cubic NaCl(100)/cubic PbSe(100) by r2SCAN+rVV10 with HSE06 band edges => valence offset (film less substrate) -3.36 eV, conduction offset (film less substrate) 3.02 eV
Fm-3m Na2Se(111) on R-3m Ba3P2O8(0001) by r2SCAN+rVV10 with HSE06 band edges => valence offset (film less substrate) 1.92 eV, conduction offset (film less substrate) -2.19 eV
cubic MgO(100)/hexagonal Al5C3N(0001) by r2SCAN+rVV10 with HSE06 band edges => valence offset (film less substrate) -2.54 eV, conduction offset (film less substrate) 1.85 eV
cubic LiF(100)/orthorhombic K2PtS2(011) by r2SCAN+rVV10 with HSE06 band edges => valence offset (film less substrate) -5.41 eV, conduction offset (film less substrate) 4.03 eV
monoclinic Y2Si2O7(110)/tetragonal PbTiO3(100) by r2SCAN+rVV10 with HSE06 band edges => valence offset (film less substrate) -1.46 eV, conduction offset (film less substrate) 2.30 eV